We ran transition-state theory on optB88-vdW//r2SCAN+rVV10 (no better than guessing on published processes) on the initial uptake of tricarbonyl(trimethylenemethane)ruthenium after the inhibitor 3-hexyne (100 Pa; a layer with a one-molecule gap in each cell wherever it stays) on clean (0001) surface of cobalt in comparison with amorphous SiO2 bearing 4.1 OH per square nanometer (precursor pressure of 10 Pa) (remark: r2SCAN+rVV10 missed its lab check on sticking probabilities; first steps on ideal surfaces, not a film's selectivity; one patch of a glass that a learned potential made; the reference surface relaxed to a lower form; the slab has a lower form; this approach missed its lab check on selectivity; uptake on Co(0001) is rough) and found that its log10 uptake rate on Co(0001) minus log10 uptake rate on SiO2 at 150 °C is 0.2.